trigonal WSiO5 (space group P321) by r²SCAN+rVV10 → mean atomic volume 14.2 A^3/atom
zavaritskite (BiOF), (001) surface plane, atoms: as cut by HSE06, with the vacuum from r²SCAN+rVV10 → HSE06 ionization potential 7.82 eV, electron affinity χ calculated with HSE06 3.29 eV
orthorhombic TaVO5 (space group Pnma), neutral v_O, in the oxygen-rich limit by r²SCAN → defect formation enthalpy ΔH_f 4.54 eV
arsenic-doped CdTe with a dopant concentration of 10^18.35 cm⁻³, grown at 950 °C with anion share 0.42 and a hydrogen partial pressure of 10^0 bar by VASP (PBEsol) → log₁₀(p/cm⁻³) 18.21, compensating charge density (log10 of the value in cm⁻³) 15.62, log10 dopant solubility [cm^-3] 19.56, μ − μ_sat -0.451 eV